Compound & Space group & System & Method & Remark & Change in rigid work of separation per In atom relative to the pure crystal [eV] & σ_max of the rigid traction–separation curve (estimated at the r²SCAN peak position) [GPa] & Peak traction change Δσ_max/σ_max,0 relative to the pure crystal (estimated at the r²SCAN peak opening) [%] \\
\hline
Cu & Fm-3m & cleavage through a sheet of In on Cu sites in the (111) plane, 6.03 In per nm² or 1 per 3 primitive cells of the plane, neutral cell, cut between atomic planes 2.06 Å apart & r2SCAN+rVV10 on r2SCAN geometries & not checked against measurements & -0.95 & 18.0 & -25.2 \\